{"formula": "near-interface interstitial H atom in the SiO2-on-GaN(1-100) stack", "case": "3.3 Å into the amorphous SiO2 from interface 1, bonded to 1 O at charge +1, bonded to 1 Si at charge -1", "xc": "HISS", "remark": "one site in one model; shallow levels aren't counted; its depth differs with its charge", "charge state with minimum formation energy at the GaN VBM [e]": 1, "favored charge state under n-type-limit conditions, EF = EC of GaN [e]": -1}
{"formula": "N vacancy near the interface of Si3N4 on polar GaN surfaces", "case": "1.4 Å into the GaN from interface 1, the Ga face, (0001), of GaN against Si3N4", "xc": "TASK", "remark": "one site in one model; shallow levels aren't counted; a lower state of another sort isn't counted", "charge state with minimum formation energy at the GaN VBM [e]": 1, "favored charge state under n-type-limit conditions, EF = EC of GaN [e]": -1}
{"formula": "V_N + F near the Al2O3/GaN(0001) interface", "case": "0.9 Å into the GaN from interface 2, the N face, (000-1), of GaN against Al2O3", "xc": "DFT-r2SCAN", "remark": "one site in one model; shallow levels aren't counted", "charge state with minimum formation energy at the GaN VBM [e]": 2, "favored charge state under n-type-limit conditions, EF = EC of GaN [e]": 0.00}
{"formula": "interstitial H near the interface of HfO2 on GaN(0001)", "case": "2.5 Å into the GaN from interface 1, the Ga face, (0001), of GaN against HfO2, bonded to 1 N at charge +1, bonded to 3 Ga at charge -1", "xc": "TASK", "remark": "one site in one model; shallow levels aren't counted", "charge state with minimum formation energy at the GaN VBM [e]": 1, "favored charge state under n-type-limit conditions, EF = EC of GaN [e]": -1}
{"formula": "Ga dangling bond (backed by three N) with added SH near the interface of Al2SiO5 on GaN(0001)", "case": "0.8 Å into the GaN from interface 1, the Ga face, (0001), of GaN against Al2SiO5", "xc": "DFT-HSE06", "remark": "one site in one model; shallow levels aren't counted; a lower structure may be missing; the passivant also bonds to other atoms; a nearby site is lower; a lower state of another sort isn't counted; includes a wider rearrangement of the stack; its depth differs with its charge", "charge state with minimum formation energy at the GaN VBM [e]": 2, "favored charge state under n-type-limit conditions, EF = EC of GaN [e]": 0.00}